{"compound": "gaseous SbCl3(py)", "system": "name: trichloro(pyridine)antimony", "method": "ωB97M-V//ωB97X-D3(BJ)", "proportion of Sb 5p character in the extra electron's orbital at the fragmented anion geometry [%]": 75, "proportion of Cl 3p character in the extra electron's orbital at the fragmented anion geometry [%]": 22, "r.m.s. radius of the captured electron's orbital in the anion after dissociation [Å]": 2.0}